Computed values

Zr3AgZn2 in P4/mmm; r²SCAN (remark: doubtful: it relaxed to a cell whose proportions differ from the given one's by over 8%); (ρλ)_c 25.16 10⁻¹⁶ Ω m²
Mo-Cu compound Mo5Cu in #123; r²SCAN; (ρλ)_c 7.289 10⁻¹⁶ Ω m²